DFT results

Formula	Space group	Case	Theory	Remark	Result
V3Mo	Cmcm	(010) surface, 8.4 Å film	r2SCAN	-	computed band gap 0.0 eV
monoclinic Cd3Zn4O7	Cm	Al-for-Zn substitution (AlZn) (site 3 of 4), 1 out of 12	r2SCAN	-	computed gap between filled and empty levels 0.000 eV
trigonal AgCu2	P-3m1	(11-20) face, 6.7 Å thin film	LDA	-	work function 4.5 eV
cubic NaHgPbSb	F-43m	Bi-for-Pb substitution (BiPb), with 25% bismuth	HSE06	doubtful	net spin moment of the cell 0.250 μB; largest spin moment on one atom 0.027 μB
triclinic In7P2Sb5	P1	neutral In vacancy (VIn) (site 2 of 7), 28-atom supercell, referenced to the pure elements	PET-MAD-S 1.6 (machine-learned potential)	-	formation energy 2.9 eV
orthorhombic TiRu2Ni2Al3	Amm2	Co-for-Ru substitution (CoRu), with 12.5% cobalt	r²SCAN+rVV10	-	density of states within about 0.4 eV of the Fermi level 0.450 states/eV per atom
trigonal Fe2Co	P-3m1	-	MEAM (force field)	-	shear modulus (Hill average) 76.62 GPa; Young's modulus (Hill average) 203.5 GPa; elastic constant C11 355.8 GPa; elastic constant C12 138.8 GPa; elastic constant C13 108.2 GPa; elastic constant C33 352.2 GPa
NbFe4B2	-	(100)-oriented slab, about 8 Å thick, orientation given in the ordered crystal's axes, with ruthenium in place of the outermost iron	PBEsol	-	density of states within about 0.2 eV of the Fermi level 1.020 states/eV per atom
hexagonal Sc2Ni3Si	P6_3/mmc	neutral Sc vacancy (VSc), 36-atom supercell	PBEsol	-	density of states within about 0.4 eV of the Fermi level 0.607 states/eV per atom
monoclinic IrRhCo10Ni2	Pm	-	SevenNet-l3i5 (machine-learned potential)	-	formation energy 0.0 eV/atom
tetragonal SrRuGe3	I4mm	-	MACE-MPA-0 (machine-learned potential)	-	lowest optical phonon at the zone centre (negative if imaginary) 92.07 cm⁻¹
orthorhombic V5Ga2Si	Fmmm	-	r2SCAN	-	lattice constant a 8.921 Å; lattice constant b 8.921 Å; lattice constant c 10.91 Å
trigonal Sn2Sb2Te5	P-3m1	Ge-for-Sb substitution (GeSb), 1 out of 8	rev-vdW-DF2	-	computed gap between filled and empty levels 0.000 eV
BaPt4Si4	I4/m	-	optPBE-vdW	-	density of states within about 0.2 eV of the Fermi level 0.276 states/eV per atom
orthorhombic Sr3AgIn	Cmcm	(001) face, 8.5 Å thin film	PBEsol	-	work function 2.9 eV
tetragonal Ti2CrPt9	P4/mmm	Mo-for-Cr substitution (MoCr), 1 out of 4	r2SCAN	-	density of states within about 0.4 eV of the Fermi level 0.620 states/eV per atom; spin polarisation near the Fermi level 35.61 %; largest spin moment on one atom 3.649 μB
K3NaP2O6F2	P-3m1	-	HSE06	-	computed widest gap near the Fermi level 6.512 eV; computed gap between filled and empty levels 6.512 eV
monoclinic Sb2AsS2	C2/m	Zn-for-S substitution (ZnS) (3-fold site), with 12.5% zinc	evGW0@r²SCAN	-	computed widest gap near the Fermi level 0.845 eV; computed gap between filled and empty levels 0.845 eV
monoclinic YIrO4	P2_1/c	-	HSE06	-	density of states within about 0.4 eV of the Fermi level 0.225 states/eV per atom
Nb4AlC3 MAX phase	-	Co-for-Al substitution (CoAl), with 25% cobalt	r²SCAN+rVV10	-	density of states within about 0.4 eV of the Fermi level 0.370 states/eV per atom; spin polarisation near the Fermi level -5.13 %; net spin moment of the cell 1.29 μB; largest spin moment on one atom 1.556 μB
BeO	P42/mnm	Sb substituting for Be, 1 in 32	PBEsol	-	computed gap between filled and empty levels 0.716 eV
orthorhombic Ca2Ir5B4	Fmmm	Cu-for-Ir substitution (CuIr) (site 3 of 3), 1 out of 15	r2SCAN	-	lattice constant a 5.466 Å; lattice constant b 9.880 Å; lattice constant c 11.22 Å; mean distance from the doped site to its 4 nearest neighbours 2.179 Å; change in volume per atom -0.368 %
trigonal Cs2SiH6	P-3m1	-	PET-MAD-S 1.6 (machine-learned potential)	doubtful: it relaxed to a cell whose proportions differ from the given one's by over 8%	bulk modulus 17 GPa
rhombohedral ordered Sn0.2Ge0.8Se0.8Te0.2	R3m	(11-20) face, 4.0 Å thin film	r2SCAN	-	electron affinity 3.9 eV
tetragonal RbIn3	I-4m2	-	LDA	doubtful: it includes the strain energy of another functional's geometry	formation energy -0.2 eV/atom
monoclinic aluminum niobate (AlNbO4)	P2/c	(001) face, 7.3 Å thin film	HSE06	-	computed band gap 4.3 eV
tetragonal BaAgO2	P4/mmm	Ca-for-Ba substitution (CaBa), with 25% calcium	r2SCAN	-	lattice constant a 4.238 Å; lattice constant c 3.538 Å; mean distance from the doped site to its 8 nearest neighbours 2.638 Å; change in volume per atom -5.037 %
tetragonal Ti5Ga3	I4/mcm	(101) face, 4.4 Å thin film	PBEsol	-	density of states within about 0.2 eV of the Fermi level 1.305 states/eV per atom; largest spin moment on one atom 0.000 μB
orthorhombic HfSn2SiO8	Immm	(001) face, 10.0 Å thin film	HSE06	-	surface energy 1.1 J/m2
monoclinic ordered InCl0.6I0.4	C2/m	(010) face, 4.8 Å thin film	HSE06	-	electron affinity 2.3 eV
orthorhombic Zr3GaO	Cmcm	-	r2SCAN	-	lattice constant a 3.482 Å; lattice constant b 11.18 Å; lattice constant c 8.708 Å; density 7.042 g/cm³; mean distance to the nearest neighbour 2.387 Å; shortest distance between two atoms 2.261 Å
hexagonal ordered MnAs0.5Sb0.5	P-6m2	(11-20) face, 3.7 Å thin film	PBEsol+SOC	-	net magnetic moment 1.6 μB/atom